DFT results

With DFT-PBE, we obtain for a neutral S antisite on the Se site in hexagonal La₂SSe₂ (space group P-6m2) (35-atom cell) an average outward displacement of the defect's nearest neighbors of -0.066 Å and a maximum host-atom displacement of 0.379 Å. Calculations on a neutral Sb vacancy in tetragonal ScLaSb (space group I4/mmm) (30-atom cell, from the pure elements) with PET-MAD-S 1.6 (machine-learned potential) yield a defect formation energy of 4.27 eV. Calculations on orthorhombic NbTiO₄ (010) (space group Pnc2) (7.0 Å film) with DFT-PBE yield an electron work function of 4.49 eV. Calculations on a 2D sheet of trigonal TiPbCl₃I₃ (space group P3) (1 layer) with DFT-PBE yield an IP of 6.32 eV. Calculations on a 2D sheet of monoclinic SnZrS₄ (space group P2/m) (1 layer) with rSCAN yield a conduction band minimum below the vacuum level of 6.33 eV. With DFT-PBE, we obtain for a 2D sheet of Ti₂Zr₂Te₇Se an average distance from each atom to its closest neighbor of 2.742 Å, a height difference Δz between the highest and lowest atoms of 3.623 Å, a length of lattice vector a of 7.713 Å, a unit-cell edge length b of 13.32 Å, a mean separation ⟨d⟩ between selenium and its 3 closest neighbors of 2.600 Å and a mean separation ⟨d⟩ between tellurium and its 3 closest neighbors of 2.859 Å. With DFT-PBEsol, we obtain for tetragonal Ru₂TaTi (space group P4/mmm) a DOS within ~0.2 eV of E_F of 0.857 states/eV per atom and an average v_F of 3.083 10⁵ m/s. With DFT-PBEsol, we obtain for monoclinic AuRbI₃ (100) (space group C2/m) (11.7 Å film) an IP of 4.93 eV. With DFT-r2SCAN, we obtain for Sn on the Al site in FeSi-type AlPt (1 in 16) a DOS within ~0.4 eV of E_F of 0.113 states/eV per atom. Calculations on cubic TiCaO₃ with DFT-PBE yield a G_VRH of 103.5 GPa, an aggregate Young's modulus Y (VRH) of 259.8 GPa, an elastic constant C11 of 335.4 GPa, an elastic constant C12 of 97.79 GPa and an elastic constant C44 of 94.35 GPa. In experiments on TiCaO3 (perovskite, Pnma), the shear modulus is 104 GPa (isotropic aggregate value). With DFT (LDA), we obtain for a neutral Cs vacancy in elpasolite Cs2NaYF6 (space group Fm-3m) (30-atom cell) a net spin magnetic moment per cell of 0.997 μ_B and a maximum local spin moment of 0.086 μ_B. Calculations on MoPt2-type Pt₂V (001) (space group Immm) (16.9 Å film) with DFT (LDA) yield an electron work function of 5.58 eV. With DFT-PBE, we obtain for a sheet of YScCl6 (space group R3) (1 layer) (remark: doubtful: it includes the strain energy of another functional's geometry) an E_f of -2.28 eV atom⁻¹. With DFT (LDA), we obtain for Ge on the Si site (next to 4 Co and 6 Ni) in orthorhombic Ni₃CoSi₂ (space group Pmc2₁) (1 in 8) (remark: doubtful: it includes the strain energy of another functional's geometry) a substitutional energy of 0.94 eV. With DFT-r2SCAN, we obtain for cubic CdAu₂Ca (space group Fm-3m) a DOS within ~0.2 eV of E_F of 0.368 states/eV per atom and an average v_F of 9.513 10⁵ m/s. With DFT-PBE, we obtain for Si3Ge3N8 (space group R-3m) a static dielectric constant of 15.4.